First-principles data

At the derived from diffusion Monte Carlo on cohesion (with LDA's fixed nodes) and from the RPA on formation and cohesion (on r2SCAN's orbitals) level, AlB4C4Li (space group P63mc, no. 186) shows a shortfall of the RPA's cohesive energy of 0.39 eV per atom.
According to r2SCAN, Ba3In2Sb4 (space group Pnma, no. 62) (non-spin-polarized) has a volume of 37.8 Å³/atom.